GaAlAs₂:Si (P-4m2, [Si] = 6.8×10²⁰ cm⁻³, 3.12% of As sites), non-SOC calculation, ordered alloy host at its undoped r2SCAN lattice constants, periodic neutral impurity array by TASK on r²SCAN geometries (remark: not checked against measurements) => no. of itinerant holes per dopant atom 1